Calculated properties

Na2S (sodium sulfide) (No. 62) by r2SCAN with spin–orbit coupling -> VB spin splitting 0.00 meV, VB spin-splitting coefficient α 0.00 eV Å, spin-orbit-induced spin splitting in the conduction band 0.00 meV, spin-splitting strength α in the conduction band 0.00 eV Å
Ba6BiP3 (barium bismuth phosphide) (No. 11) by r2SCAN with spin–orbit coupling -> VB spin splitting 0.00 meV, VB spin-splitting coefficient α 0.00 eV Å, spin-orbit-induced spin splitting in the conduction band 0.00 meV, spin-splitting strength α in the conduction band 0.00 eV Å
Re2O5(SO4)2 (Pbcm) by r2SCAN with spin–orbit coupling -> VB spin splitting 0.00 meV, VB spin-splitting coefficient α 0.00 eV Å, spin-orbit-induced spin splitting in the conduction band 0.00 meV, spin-splitting strength α in the conduction band 0.00 eV Å
C3H4KN7O (P21) by r2SCAN with spin–orbit coupling -> VB spin splitting 0.00 meV, spin-orbit-induced spin splitting in the conduction band 0.00 meV
Y2Tl3SbS6 (No. 12) by r2SCAN with spin–orbit coupling -> VB spin splitting 0.00 meV, VB spin-splitting coefficient α 0.00 eV Å, spin-orbit-induced spin splitting in the conduction band 0.00 meV, spin-splitting strength α in the conduction band 0.00 eV Å
BiSc3(BO3)4 (R32) by r2SCAN with spin–orbit coupling -> VB spin splitting 0.00 meV, spin-orbit-induced spin splitting in the conduction band 150 meV
Ba2Ag2Te3 (barium silver telluride) (No. 12) by r2SCAN with spin–orbit coupling -> VB spin splitting 0.00 meV, VB spin-splitting coefficient α 0.00 eV Å, spin-orbit-induced spin splitting in the conduction band 0.00 meV, spin-splitting strength α in the conduction band 0.00 eV Å
C48H20Cl4 (P-1) by r2SCAN with spin–orbit coupling -> VB spin splitting 0.00 meV, VB spin-splitting coefficient α 0.00 eV Å, spin-orbit-induced spin splitting in the conduction band 0.00 meV, spin-splitting strength α in the conduction band 0.00 eV Å
Rb3Rh2H9 (rubidium rhodium hydride) (No. 194) by r2SCAN with spin–orbit coupling -> VB spin splitting 0.00 meV, VB spin-splitting coefficient α 0.00 eV Å, spin-orbit-induced spin splitting in the conduction band 0.00 meV, spin-splitting strength α in the conduction band 0.00 eV Å
Rb2B2S5 (No. 62) by r2SCAN with spin–orbit coupling -> VB spin splitting 0.00 meV, VB spin-splitting coefficient α 0.00 eV Å, spin-orbit-induced spin splitting in the conduction band 0.00 meV, spin-splitting strength α in the conduction band 0.00 eV Å
Cs(C2HO4)(C2H2O4)·2H2O (No. 2) by r2SCAN with spin–orbit coupling -> VB spin splitting 0.00 meV, VB spin-splitting coefficient α 0.00 eV Å, spin-orbit-induced spin splitting in the conduction band 0.00 meV, spin-splitting strength α in the conduction band 0.00 eV Å
CsK5F6 (cesium potassium fluoride) (No. 12) by r2SCAN with spin–orbit coupling -> VB spin splitting 0.00 meV, VB spin-splitting coefficient α 0.00 eV Å, spin-orbit-induced spin splitting in the conduction band 0.00 meV, spin-splitting strength α in the conduction band 0.00 eV Å
CsLiYBr5 (cesium lithium yttrium bromide) (No. 15) by r2SCAN with spin–orbit coupling -> VB spin splitting 0.00 meV, VB spin-splitting coefficient α 0.00 eV Å, spin-orbit-induced spin splitting in the conduction band 0.00 meV, spin-splitting strength α in the conduction band 0.00 eV Å
YCu2ScO2Se2 (P4mm) by r2SCAN with spin–orbit coupling -> VB spin splitting 0.00 meV, spin-orbit-induced spin splitting in the conduction band 0.00 meV
AgB2PO6 (C2/c) by r2SCAN with spin–orbit coupling -> VB spin splitting 0.00 meV, VB spin-splitting coefficient α 0.00 eV Å, spin-orbit-induced spin splitting in the conduction band 0.00 meV, spin-splitting strength α in the conduction band 0.00 eV Å
K5BiO5 (C2/c) by r2SCAN with spin–orbit coupling -> VB spin splitting 0.00 meV, VB spin-splitting coefficient α 0.00 eV Å, spin-orbit-induced spin splitting in the conduction band 0.00 meV, spin-splitting strength α in the conduction band 0.00 eV Å